Simulation summary

## 8-formula-unit BaTiO3 perovskite supercell with 6 Ca substituted for Ba and 6 Zr for Ti, single quasirandom configuration, fully relaxed at zero pressure
HSE06 on r2SCAN+rVV10 geometries results
remark: not checked against measurements; the perovskite cell's tilts and polarity may come from its cation order
total energy minus the combined energy of 0.25 BaTiO3 and 0.75 CaZrO3, each in the perovskite structure: 122.0 meV per formula unit